## ordered Hf0.5Zr0.5O2 (space group Pc, no. 7), La–vacancy complex (LaHf–VO), polar orthorhombic phase, Hf and Zr in alternate (001) planes, charge +2, spin 1/2, on the O site with 2 Hf and 1 Zr at a mean 2.11 Å, about C1 symmetry, nucleus: La with 8 O at 2.28 to 3.24 Å, part of the defect, 4.7 Å from the atom with the most spin
r²SCAN on HSE06 geometries results
remark: the defect's images may have set the spin's place
Voronoi spin population of the atom: 0.012 electrons

## CHOH(a) → CH(a) + OH(a) on the rhodium (100) surface
harmonic transition-state theory on r²SCAN+rVV10//rev-vdW-DF2 results
remark: the same calculation in rev-vdW-DF2 missed its lab check on barriers
decadic logarithm of the forward rate coefficient in s⁻¹ at 200 °C: 9.3
decadic logarithm of the forward rate coefficient in s⁻¹ at 300 °C: 9.8
decadic logarithm of the forward rate coefficient in s⁻¹ at 400 °C: 10.2
log10 of the backward rate constant in site⁻¹ s⁻¹ at 300 °C and unit coverages: -0.3

## bare TiN(100) surface, C atom (bonded to H, 2 C and Ru; one of 4 alike) of intact adsorbed tricarbonyl(1,3-cyclohexadiene)ruthenium, coverage 0.86 × 10¹⁴ cm⁻²
PBEsol ΔSCF on r²SCAN+rVV10 geometries results
remark: not checked against measurements; the hole is probably overscreened in this small cell; a charge-transfer final state, so the main line may lie higher
core-level C 1s binding-energy shift (relative to C bonded to H, 2 C and Ru in gaseous Ru(chd)(CO)3, a mean over 4 such atoms, after adding the adsorbate-free surface's work function): -2.96 eV

## amorphous In-Zn oxide (In:Zn = 5:1), Zn atom (bonded to 5 O; to 4 O without the defect; 2.47 Å from the defect) at interstitial H (charge -1; as a hydroxyl; nearest metals In at 2.4 Å, Zn at 2.5 Å, In at 2.7 Å, In at 2.9 Å and In at 2.9 Å)
r2SCAN results
remark: not checked against measurements; a learned potential made the glass; it may ionize in a larger cell; metals trap two of the electrons, and in HSE06 such forms are almost never as stable as charge +1; without the cell's charged background, about 0.2 eV higher per unit of positive charge; with the core hole its sign may differ
initial-state Zn 1s core-level shift (CLS) from the mean Zn binding energy in the defect-free film: -0.01 eV
initial-state zinc 1s core-electron binding energy minus that of the same atom without the defect: -0.04 eV

## β-Si3N4(0001) with surface densities of 6.0 nm⁻² for NH2 and 6.0 nm⁻² for NH, band of the Si-N stretch of NH bonded to Hf and Si (mixed with the twist of NH2 bonded to Hf and Si; one mode per cell) at the reacting site after the step N-H* + N-Hf(NH2)3* → (N)2Hf(NH2)2* + NH3 (earlier: HfCl4 binds at N-H and loses Cl as HCl, then NH3 replaces the grafted group's Cl with NH2, releasing HCl (three times)), slab model with a cell area of 1.5 nm²
PBEsol results
remark: not checked against measurements; the product may have lower forms; rough, from few k-points
infrared band strength per cell, summed over the two in-plane axes: 170 km/mol

## 4H-SiC, Be at the Si position (BeSi), 4H polytype, charge -2, C3v symmetry, local vibrational mode: the 2nd highest of 3, mostly of atoms other than the defect's Be, in a phonon gap
r2SCAN results
squared amplitude of the normalized mass-weighted eigenvector on a C atom 1.91 Å from the defect Be: 0.35
mode KE fraction on one C at 1.90 Å from defect Be (higher of 2 values): 0.14
lesser of the fractional contributions to the mode kinetic energy from the 2 C neighbours 1.90 Å away from the Be of the defect: 0.07
KE(defect Be)/KE(mode): 0.05

## Ta (space group Im-3m, no. 229), vacancy-assisted Y migration, substitutional on the Ta site, paired with V_Ta
PBEsol on r²SCAN geometries results
remark: not checked against measurements
migration energy for three-dimensional diffusion: 1.07 eV
peak energy of the highest impurity–vacancy exchange step, measured from the most strongly bound impurity–vacancy pair: 0.19 eV

## wurtzite GaN (space group P63mc, no. 186), Fe–N complex (Fe_Ga–N_i), charge 0, spin 2, about Cs symmetry, nucleus: Ga with 4 N at 1.93 to 1.96 Å, 3.18 Å from the atom with the most spin, mean of 2 alike
r²SCAN on HSE06 geometries results
⁶⁹Ga nuclear quadrupole coupling eQV_zz/h: -4.46 MHz
Voronoi spin population of the atom: 0.007 electrons